DFT results

## GaPt4Co3 in P4/mmm
r2SCAN results
mass density: 15.53 g cm⁻³
ΔE vs. competing phases: 38 meV per atom
cohesive energy (E_coh): 5.23 eV/atom
density of states at the Fermi level: 0.67 per eV per atom

## Ruddlesden-Popper Sr3Cr2O7 in I4/mmm
r²SCAN+U+rVV10 results
formation energy: -2.8 eV/atom

## MnLi2F4 in Fd-3m
PBE results
volume: 11 Å^3/atom

## CuMnC2O6 in P-1
r²SCAN+U results
maximum on-site magnetic moment: 4.22 μB
μ_0M_s: 0.00 T
magnetic energy difference ΔE = E_other − EFM (lowest-energy other order): -28 meV per magnetic atom

## PbIn8Cs3 in I-4m2
r2SCAN results
mass density: 5.61 g cm⁻³
ΔE vs. competing phases: 49 meV per atom
cohesive energy (E_coh): 2.24 eV/atom
density of states at the Fermi level: 0.43 per eV per atom

## HfRbCsF6 in Cc
r2SCAN results
net spin moment: 0.0 μ_B/atom

## ScY2H3Te3 in P6_3/mmc
r²SCAN+rVV10 results
bulk modulus K: 76 GPa

## LiCs2Br3 in I-4m2
r2SCAN results
high-frequency dielectric constant ε∞ (r2SCAN): 2.89

## RbTaAs2 in R-3m
r2SCAN results
volume: 25 Å^3/atom

## AuNaCl2 in C2/m
r²SCAN+rVV10 results
net spin moment: 0.0 μ_B/atom

## NaLuW2O8 in C2/c
r2SCAN results
formation energy: -2.7 eV/atom

## RbUTeSe in R-3m
PBE results
volume: 35 Å^3/atom

## HfLiI4 in P-1
r²SCAN+rVV10 results
mass density: 5.80 g cm⁻³
ΔE vs. competing phases: 85 meV per atom
cohesive energy (E_coh): 3.39 eV/atom

## MgH4TeO6 in P1
r²SCAN+rVV10 results
volume: 8 Å^3/atom

## WHoSr2O6 in C2/m
r²SCAN+U results
formation energy: -3.2 eV/atom

## Mn4NaHO4 in I-4
r2SCAN results
maximum on-site magnetic moment: 3.63 μB
μ_0M_s: 0.00 T
magnetic energy difference ΔE = E_other − EFM (lowest-energy other order): -282 meV per magnetic atom

## Zr2BaF10 in P2_1/c
PBE0 results
theoretical Eg: 9.8 eV

## lithium indium selenide (LiInSe2) in R-3m
r2SCAN results
formation energy: -1.0 eV/atom

## cubic perovskite rubidium manganese trichloride
PBEsol+DMFT at 600 K, paramagnetic results
largest PM-state long-lived site magnetic moment along one axis calculated with DMFT: 4.9 μB
paramagnetic bandgap Eg calculated with DMFT: 4.2 eV

## Cu4Pt5As in P-1
r2SCAN results
formation energy: -0.1 eV/atom

## Au7BaAs in P4/nmm
r2SCAN results
net spin moment: 0.0 μ_B/atom

## calcium tellurate (CaTeO4) in Pbcn
r2SCAN results
formation energy: -2.0 eV/atom

## Cu3Tl2O4 in C2/m
r²SCAN+rVV10 results
formation energy: -0.7 eV/atom

## Hf12Zr3N2 in P-1
r2SCAN results
net spin moment: 0.0 μ_B/atom